* rhombohedral Ga2O3(0001) with a tetragonal Ba2TiSi2O8(100) overlayer: r²SCAN+rVV10 work of interfacial separation 1.22 J/m2, minimum interfacial distance 1.83 Å, interface dipole potential step ΔV -0.74 eV
* GaN–amorphous AlDyO3 interface: r²SCAN with hybrid band edges (remark: a learned potential made the glass; this method failed a lab check: barrier for electrons; 4f levels left out) ΔE_c (AlDyO3 minus GaN) 1.725 eV
* Si(110)/TiSi(010) heterointerface with Ga atoms occupying Si sites, impurity sheet density 1.59×10¹⁴ cm⁻²: HSE06 (remark: the contact is strongly strained; the reference site may not be converged; an idealized interface; the same calculation in r2SCAN failed its lab check) E_seg (from bulk Si) -1.46 eV, E(solute at interface) − E(solute in bulk TiSi) -1.19 eV, partitioning energy (bulk TiSi minus bulk Si) -0.26 eV
* monolayer BiOCl/Ga(010): r²SCAN+rVV10 work per unit area to rigidly separate the interface 0.245 J/m2, interfacial spacing 3.235 Å, contact work function 4.865 eV
* hexagonal NbB2(0001) on tetragonal SnO(001): r²SCAN+rVV10 with HSE06 band edges (remark: this method failed a lab check: a barrier's change between two metals on one substrate) electron Schottky barrier 0.06 eV, hole Schottky barrier 0.18 eV
* cubic CuBr(110) grown on tetragonal Ga2AsP(100) [zincblende (110)]: r²SCAN+rVV10 (remark: not checked against measurements) valence band offset of CuBr with respect to Ga2AsP 0.29 eV, conduction band offset of CuBr with respect to Ga2AsP -0.24 eV
* rhombohedral KPrS2(10-14) with a cuprite Cu2O(110) overlayer: r²SCAN+rVV10 work of interfacial separation 1.43 J/m2, minimum interfacial distance 2.08 Å, interface dipole potential step ΔV 0.62 eV
* P4/mmm FePt(100) on P63mc InN(10-10): r²SCAN+rVV10 minimum interfacial distance 2.09 Å, interface dipole potential step ΔV 0.09 eV
* P-4m2 CdZnTe2(112) [zincblende (110)] on I-42d AgInTe2(110), fit 2: r²SCAN+rVV10 with HSE06 band edges (remark: not checked against measurements) valence band offset of CdZnTe2 with respect to AgInTe2 -0.18 eV, conduction band offset of CdZnTe2 with respect to AgInTe2 0.56 eV
* cubic AlSb(111)B with a hexagonal MoS2(0001) overlayer: r²SCAN+rVV10 work of interfacial separation 0.35 J/m2, minimum interfacial distance 2.42 Å, interface dipole potential step ΔV 0.25 eV
* I4/mmm MoSi2(001) on Fm-3m Cs2ZrCl6(100): r²SCAN+rVV10 minimum interfacial distance 2.94 Å, interface dipole potential step ΔV 0.90 eV
* P-4m2 AlInP2(112) [zincblende (110)] on I-42d ZnSnAs2(110), fit 3: r²SCAN+rVV10 work of separation (WoS) 1.71 J/m2, minimum distance across the interface 2.35 Å, interfacial dipole shift 0.00 eV
* hexagonal Pd2Si(11-21) with a cubic HoTl(110) overlayer: r²SCAN+rVV10 work of interfacial separation 2.46 J/m2, minimum interfacial distance 2.69 Å, interfacial contact potential -1.30 eV
* NiB on AlN(0001): r²SCAN interfacial energy 1.93 J/m2
* K(110) on MoN(10−10) (δ-MoN structure): r²SCAN+rVV10 (remark: this method failed its lab check) work of separation (WoS) 1.01 J/m2, interfacial work of adhesion (bounded above by 2γ of the metal) 0.26 J/m2, contact angle θ 0 degrees
* Sb(0001) in contact with Zr-terminated ZrB2(0001): r²SCAN+rVV10 work of separation (WoS) 1.97 J/m2, contact angle θ 0 degrees, interfacial separation 2.43 Å
* Ti in place of Co at the interface of CoSi2(001) on Si(001), sevenfold, 1.69×10¹⁴ per cm²: HSE06 (remark: another sort of site lies lower; a lone dopant may differ; an idealized interface; the same calculation in r2SCAN failed its lab check) n-SBH shift relative to the undoped interface -0.18 eV
* trigonal Se(10-10) grown on rock-salt MgO(100): r²SCAN+rVV10 with HSE06 band edges valence band offset of Se with respect to MgO 1.17 eV, conduction band offset of Se with respect to MgO -3.95 eV
* Co(0001) in contact with ZrN(110): r²SCAN+rVV10 work of separation (WoS) 3.28 J/m2, interfacial work of adhesion (bounded above by 2γ of the metal) 3.28 J/m2, contact angle θ 73 degrees, interfacial separation 2.17 Å
* P63/mmc Tm(10-10) on I4/mmm TiAl3(001): r²SCAN+rVV10 work of interfacial separation 2.77 J/m2, minimum interfacial distance 2.84 Å, interfacial contact potential -0.65 eV
* α-Al(110) on triclinic Te3SeO8(001): r²SCAN+rVV10 with HSE06 band edges (remark: this method failed a lab check: a barrier's change between two metals on one substrate) electron Schottky barrier 0.71 eV, hole Schottky barrier 3.20 eV
* IrGa/c-BN(110) Schottky contact: r²SCAN interfacial energy 3.47 J/m2
* TaGe2 on Si(111): r²SCAN interfacial energy 1.23 J/m2
* orthorhombic Ru5Si3(110) with a B27-TiB(101) overlayer: r²SCAN+rVV10 work of interfacial separation 5.46 J/m2, minimum interfacial distance 2.08 Å, interfacial contact potential -1.39 eV